Calculated properties

According to r2SCAN+rVV10//rev-vdW-DF2, BH<sub>2</sub> on Ru(10-15) with 2.4 Me-amd nm⁻² preadsorbed (1.69 nm² cell, Me-amd: N,N'-dimethylacetamidinate) (remark: the same calculation in rev-vdW-DF2 missed its lab check on clean surfaces; the clean surface's cell may differ in width) has a coverage-induced change in adsorption energy from the clean surface (positive if weaker) of 0.25 eV.